{"compound": "unsupported 6-cation-layer (001) slab cleaved from ferroelectric o-ZrO2 (Pca21)", "system": "polar axis c, 1×2 cell, with 1 × (O²⁻ added on the positive face and O²⁻ taken off on the negative face) per 53 Å² cell", "method": "one-shot HSE06 on r2SCAN+rVV10 orbitals and geometries", "remark": "not checked against measurements; the k-mesh can miss a band edge", "electron affinity (from the bulk band edge, polarization's positive face) [eV]": 2.53, "electron affinity (from the bulk band edge, polarization's negative face) [eV]": 3.14}
{"compound": "M-phase (P21/c) HfO2 (110) film with 7 layers of metal ions and vacuum on both sides", "system": "bare", "method": "r2SCAN+rVV10", "remark": "not checked against measurements; the k-mesh can miss a band edge", "electron affinity (from the bulk band edge, face with the higher vacuum level) [eV]": 1.71, "electron affinity (from the bulk band edge, face with the lower vacuum level) [eV]": 1.66}
{"compound": "unsupported 12-cation-layer (011) slab cleaved from ferroelectric o-Hf0.5Zr0.5O2 (Pca21)", "system": "polar axis c, Hf and Zr in alternate planes, 1×2 cell, with 1 × (O²⁻ added on the positive face and O²⁻ taken off on the negative face) per 75 Å² cell", "method": "one-shot HSE06 on r2SCAN+rVV10 orbitals and geometries", "remark": "not checked against measurements; the k-mesh can miss a band edge", "electron affinity (from the bulk band edge, polarization's positive face) [eV]": 1.32, "electron affinity (from the bulk band edge, polarization's negative face) [eV]": 1.33}